Computed values

Calculations on TiZr2S2Se4 in P3m1 with rVV10 (remark: doubtful: the gap is so narrow that the bands may be crossed or inverted) yield a theoretical band gap of 0.05 eV.